Computed values

Fe-Ni compound Fe<sub>3</sub>Ni<sub>8</sub> in C2/m, (110) slab, 9.5 Å thick by HSE12s → electronic DOS in a window of about ±0.2 eV centered on the Fermi energy 0.207 states/eV per atom
Ta-Nb-Ru-Cu compound Ta<sub>2</sub>NbRu<sub>2</sub>Cu in P4mm, (110) slab, 8.5 Å thick by DFT-PBEsol → electronic DOS in a window of about ±0.2 eV centered on the Fermi energy 0.671 states/eV per atom
Rh-Pd compound Rh<sub>2</sub>Pd<sub>3</sub> in R-3m by DFT-HSE06 → electronic DOS in a window of about ±0.2 eV centered on the Fermi energy 1.108 states/eV per atom
lanthanum copper phosphide (La<sub>2</sub>Cu<sub>6</sub>P<sub>3</sub>) in P-62m, (10-10) slab, 12.4 Å thick by DFT (LDA) (remark: doubtful) → electronic DOS in a window of about ±0.2 eV centered on the Fermi energy 0.356 states/eV per atom
Zr-Ir-Cu-Al compound ZrIrCuAl in F-43m, (110) slab, 8.9 Å thick by DFT-PBEsol → electronic DOS in a window of about ±0.2 eV centered on the Fermi energy 0.605 states/eV per atom
Rh-Pd compound RhPd in P3m1, (11-20) slab, 8.1 Å thick by DFT-HSE06 → electronic DOS in a window of about ±0.2 eV centered on the Fermi energy 0.869 states/eV per atom
NiSbTe in P2<sub>1</sub>3, (110) slab, 8.9 Å thick by DFT-PBEsol → electronic DOS in a window of about ±0.2 eV centered on the Fermi energy 0.467 states/eV per atom
Cr-Ir compound CrIr<sub>2</sub> in P-62m by BLYP → electronic DOS in a window of about ±0.2 eV centered on the Fermi energy 0.953 states/eV per atom
Ta-Ir-Rh compound TaIrRh in P6<sub>3</sub>/mmc by vdW-DF2 → electronic DOS in a window of about ±0.2 eV centered on the Fermi energy 0.736 states/eV per atom
In-Sn compound InSn<sub>3</sub> in I4/mmm, (100) slab, 7.0 Å thick by v2-sregTM (remark: doubtful) → electronic DOS in a window of about ±0.2 eV centered on the Fermi energy 0.661 states/eV per atom
yttrium iron germanide (YFe<sub>2</sub>Ge<sub>2</sub>) in I4/mmm, (100) slab, 7.9 Å thick by DFT-r2SCAN → electronic DOS in a window of about ±0.2 eV centered on the Fermi energy 0.635 states/eV per atom, electron spin polarization in an energy window around E<sub>F</sub> -12.16 %, maximum site-projected spin moment 2.473 μ_B
V-Mo-Fe compound V<sub>2</sub>MoFe in Fm-3m, (110) slab, 8.3 Å thick by DFT-r2SCAN → electronic DOS in a window of about ±0.2 eV centered on the Fermi energy 0.855 states/eV per atom
yttrium manganese palladium silicide (YMnPdSi<sub>2</sub>), (100) slab, about 8 Å thick, with iron in place of the outermost manganese by DFT (LDA) (remark: doubtful: the run may have ended in a false, metastable or unconverged electronic or spin state) → electronic DOS in a window of about ±0.2 eV centered on the Fermi energy 0.896 states/eV per atom, electron spin polarization in an energy window around E<sub>F</sub> -27.62 %, maximum site-projected spin moment 1.964 μ_B
Ti<sub>4</sub>C<sub>2</sub>SbP in P-6m2 by DFT-HSE06 → electronic DOS in a window of about ±0.2 eV centered on the Fermi energy 0.405 states/eV per atom
CoPd3Ni4 in I4/mmm, (100) surface, 3.7 Å film by DFT-HSE06 (remark: doubtful: the cells may be in different spin or electronic states, so their differences needn't come from the stated change) → electronic DOS in a window of about ±0.2 eV centered on the Fermi energy 0.286 states/eV per atom, electron spin polarization in an energy window around E<sub>F</sub> 26.00 %, maximum site-projected spin moment 2.341 μ_B
La3CoAl3Si2, (10-10) film, about 12 Å thick (on the ordered crystal's own axes), with Y for the outermost La by rMS-RPBEl → electronic DOS in a window of about ±0.2 eV centered on the Fermi energy 0.497 states/eV per atom
Mg-Ag-Zn compound MgAg<sub>3</sub>Zn<sub>3</sub> in P6<sub>3</sub>/m, (10-10) slab, 13.0 Å thick by DFT-HSE06 → electronic DOS in a window of about ±0.2 eV centered on the Fermi energy 0.254 states/eV per atom
ordered ScSe<sub>0.5</sub>S<sub>0.5</sub> in R3m, (11-20) slab, 9.1 Å thick by WC → electronic DOS in a window of about ±0.2 eV centered on the Fermi energy 0.644 states/eV per atom
SrHfPt in P4/nmm, (100) surface, 9.3 Å film by r²SCAN+SOC → electronic DOS in a window of about ±0.2 eV centered on the Fermi energy 1.192 states/eV per atom
Y8Ag2Ga, (100) film, about 8 Å thick (on the ordered crystal's own axes), with Cd for the outermost Ag by mBEEF → electronic DOS in a window of about ±0.2 eV centered on the Fermi energy 1.250 states/eV per atom
Sr-Zn-Ga compound Sr<sub>2</sub>Zn<sub>6</sub>Ga<sub>3</sub> in P-62m, (10-10) slab, 20.0 Å thick by DFT-HSE06 → electronic DOS in a window of about ±0.2 eV centered on the Fermi energy 0.329 states/eV per atom
UIr2Ge2 in P4/nmm, (100) surface, 6.2 Å film by DFT-HSE06 (remark: not the ground state) → electronic DOS in a window of about ±0.2 eV centered on the Fermi energy 0.301 states/eV per atom, electron spin polarization in an energy window around E<sub>F</sub> -1.24 %
Ca-Cu-Al compound CaCu<sub>2</sub>Al in P6<sub>3</sub>/mmc by r²SCAN+D3(BJ)-ATM → electronic DOS in a window of about ±0.2 eV centered on the Fermi energy 0.404 states/eV per atom
lanthanum platinum rhodium germanide (LaPtRhGe<sub>2</sub>) in P4/nmm, (100) slab, 4.3 Å thick by r²SCAN+SOC (remark: doubtful) → electronic DOS in a window of about ±0.2 eV centered on the Fermi energy 0.710 states/eV per atom
Ca-Rh-Bi compound CaRhBi in Pnma, (100) slab, 7.3 Å thick by DFT-PBEsol → electronic DOS in a window of about ±0.2 eV centered on the Fermi energy 0.534 states/eV per atom
lanthanum platinum selenide (La<sub>2</sub>PtSe) in R-3m by DFT-HSE06 → electronic DOS in a window of about ±0.2 eV centered on the Fermi energy 0.436 states/eV per atom
Fe-Pd compound Fe<sub>5</sub>Pd<sub>7</sub> in C2/m, (100) slab, 6.6 Å thick by DFT (LDA) → electronic DOS in a window of about ±0.2 eV centered on the Fermi energy 1.056 states/eV per atom, electron spin polarization in an energy window around E<sub>F</sub> -65.63 %, maximum site-projected spin moment 3.229 μ_B
Mg-Y-Au compound MgYAu<sub>2</sub> in P6<sub>3</sub>/mmc, (10-10) slab, 12.0 Å thick by SOGGA (remark: doubtful) → electronic DOS in a window of about ±0.2 eV centered on the Fermi energy 0.576 states/eV per atom
Hf2CrN3 in Immm by r²SCAN+rVV10 → electronic DOS in a window of about ±0.2 eV centered on the Fermi energy 0.245 states/eV per atom, electron spin polarization in an energy window around E<sub>F</sub> -10.93 %, maximum site-projected spin moment 2.688 μ_B
Mg-Ti compound MgTi<sub>5</sub> in P-6m2, (11-20) slab, 4.4 Å thick by DFT-PBEsol → electronic DOS in a window of about ±0.2 eV centered on the Fermi energy 1.686 states/eV per atom
EuAgSeF in P4/nmm, (100) slab, 10.2 Å thick by DFT-PBEsol → electronic DOS in a window of about ±0.2 eV centered on the Fermi energy 2.274 states/eV per atom, electron spin polarization in an energy window around E<sub>F</sub> 98.43 %, maximum site-projected spin moment 6.701 μ_B
Mg-La-Y compound MgLa<sub>2</sub>Y in I-4m2, (100) slab, 4.9 Å thick by DFT-PBEsol → electronic DOS in a window of about ±0.2 eV centered on the Fermi energy 1.718 states/eV per atom